Computed values

r²SCAN+rVV10 gives the etch step SF6(g) → 2 F (each on 2 Sr) + SF4 (on 1 Sr), where the SF4 is held only through its F, with no bond from its S to the surface (SF6 breaking its S-F bond) on SrO termination of the clean tetragonal SrTiO₃(001) surface (1.21 nm² supercell) a F-S separation at the saddle point (bond broken in the reaction) of 1.88 angstrom and a lower bound on the imaginary frequency of the first-order saddle point of 219 cm⁻¹.